Calculated properties

crystal, space group, method, Cs 5p PDOS per atom integrated over occupied states, barycentre of the filled part of the Cs 5p band referenced to the valence band edge E_v [eV], Ac 6d PDOS per atom integrated over occupied states, Ac 5f PDOS per atom integrated over occupied states, barycentre of the filled part of the Ac 5f band referenced to the valence band edge E_v [eV], Se 4p PDOS per atom integrated over occupied states
CsLiAc2Se4, Cmcm, r2SCAN+rVV10, 6.0, -7.35, 1.8, 0.5, -1.86, 4.8